| Formula | Space group | Method | Bulk elastic modulus [GPa] |
|---|---|---|---|
| Sb4Se4Br3Cl | Cm, no. 8 | rVV10 | 27 |
| MgCdSnS3 | P3m1, no. 156 | PBEsol | 74 |
| SrCaAu2Zn | Imm2, no. 44 | PBEsol | 58 |
| AgHg2GaTe4 | I-42m, no. 121 | BEEF-vdW | 32 |
| ordered Si0.5Ge0.5 | Pmma, no. 51 | r2SCAN | 85 |
| CsScCdI6 | P312, no. 149 | PBEsol | 11 |
| CuAgTe4O10 | P-1, no. 2 | MACE-MPA-0+D3(BJ) (machine-learned potential) | 40 |
| ScRuGa | Cmcm, no. 63 | HSE06 | 96 |
| CaPt3Ga4 | P4/mmm | PET-OMAD-S (machine-learned potential) | 107 |
| TiRu2Ge | P4/mmm | r2SCAN | 244 |
| SrMgTl2 | Fm-3m | PBEsol | 37 |
| CsYTe2 | P6_3/mmc, no. 194 | PET-MAD-S 1.6 (machine-learned potential) | 29 |